First-principles data

Calculations on the band of the Si-O stretch of OH bonded to Si (mixed with the motion of the slab's own bonds; 5 modes per cell) at the reacting site after the step O-SiMe3* + Si2Cl6 → O-Si(SiCl3)Cl2* + SiMe3Cl (earlier: SiMe3(NMe2) binds at O-H and loses NMe2 as HNMe2; SiCl3 = trichlorosilyl) on hydroxylated α-cristobalite SiO₂(101) (single silanols, 4.9 OH/nm²) (cell area 1.6 nm²) with r2SCAN+rVV10 (remark: the product may have lower forms) yield a mean bond distance of the stretching bonds of 1.622 Å, a Cartesian IFC between the bonded atoms in the bond direction of 27.7 eV/Å² and a weight of the assigned motion in the band of 71 %.